formula & case & method & remark & standard deviation of the full EPR spectrum due to In, Ga and H hyperfine splittings [mT] & standard deviation of the complete electron paramagnetic resonance line shape from hyperfine coupling to all indium, gallium and hydrogen nuclei but the single largest contributor [mT] & normalized participation ratio of the spin density (~170-atom cell) \\
\hline
amorphous InGaZnO4 of low density (5.53 g/cm³) & O vacancy holding one H (charge 0; as H on metal; the missing O was bonded to 1 In, 1 Ga and 2 Zn; nearest metals Ga at 1.9 Å, Zn at 2.0 Å, In at 2.2 Å, Zn at 2.7 Å and Ga at 3.5 Å) & LAK on r2SCAN geometries & not checked against measurements; a learned potential made the glass; it may ionize in a larger cell; this form is never the stable one in HSE06 & 712.0 & 19.2 & 0.028 \\